rearranged form of bare β-Si3N4(0001), after replacing 2 N by 3 O at 0.7 places per nm², 1.50 nm² cell by r2SCAN+rVV10 (remark: from a provisional projection) → mean O-Si ICOHP (added O bonded to 2 Si) -8.40 eV, mean O-Si bond order ICOBI (added O bonded to 2 Si) 0.75